DFT results

Rb3SmDy2Se6 (C2/m)
functional: r²SCAN+rVV10 shifted to the HSE06 gap
remark: 4f levels left out
onset of direct absorption at 1 per μm: 3.42 eV
theoretical onset above band gap: 0.74 eV
onset of direct absorption at 10 per μm: 3.51 eV
direct absorption at 589 nm: 0.00 per μm
efficiency of an ideal solar cell 0.5 μm thick by direct absorption: 1.3 %

trigonal Ba3CeMn2O9 (P-3m1)
functional: r²SCAN+U
electron density of states mass: 9.9 m_e
effective density of conduction states at 300 K: 7.8e+20 per cm³
distance to the next conduction band of its spin: 0.00 eV
hole mass: 3.2 m_e
hole density of states mass: 5.4 m_e
effective density of valence states at 300 K: 3.1e+20 per cm³

triclinic C12H12N2O5 (P-1)
functional: r²SCAN+rVV10
mean Bader basin volume (C): 10.0 Å³
mean Bader basin volume (H): 5.5 Å³
mean Bader basin volume (O): 16.1 Å³
mean Bader basin volume (N): 8.5 Å³

tetragonal CsKSrI4 (I4mm)
functional: r²SCAN+rVV10
nearest neighbours (Sr–I): 3.15 Å
nearest neighbours (K–I): 3.47 Å
nearest neighbours (Cs–I): 3.63 Å

hexagonal Y3CoIn3Sn2 (P-62m)
functional: r2SCAN
sizes of spin moments (with spin-orbit coupling, Co): 1.29 μB

rhombohedral KLi6RhO6 (R-3m)
functional: r2SCAN
field gradient Vzz (K): -2.42 ×10²¹ V/m²
field gradient's asymmetry (K): 0.00
quadrupole coupling size (K): 3.53 MHz
highest NQR line (K): 1.77 MHz
field gradient Vzz (Li): 0.20 ×10²¹ V/m²
field gradient's asymmetry (Li): 0.32

hexagonal LaPtZn (P-62m)
functional: r2SCAN
electrons per atom (filled shells, Zn 3d): 10
band centre from the Fermi level (filled shells, Zn 3d): -7.28 eV

rhombohedral Ca2Rh3Ge (R-3m)
functional: r2SCAN
electrons per atom (filled shells, Rh 4d): 8.6
band centre from the Fermi level (filled shells, Rh 4d): -2.16 eV
electrons per atom (filled shells, Ge 4s): 1.5
band centre from the Fermi level (filled shells, Ge 4s): -9.32 eV
electrons per atom (filled shells, Ge 4p): 3.1
band centre from the Fermi level (filled shells, Ge 4p): -3.51 eV

tetragonal W2MoCr (P4/mmm)
functional: r2SCAN
resistivity times mean free path along worst axis: 10.1 ×10⁻¹⁶ Ω m²
spin polarisation of current: -16 %

monoclinic LiTeO2Br (P21/m)
functional: r²SCAN+rVV10
formation energy: -1.4 eV per atom

monoclinic Sr3ScAl2O8 (C2/c)
functional: r²SCAN shifted to the HSE06 gap
refractive index at 589 nm (at 57° from a): 1.86
refractive index at 589 nm (at 22° from c): 1.96
refractive index at 589 nm (along b): 2.10

tetragonal MgZr3Zn2 (P4/mmm)
functional: r2SCAN
bulk modulus: 96 GPa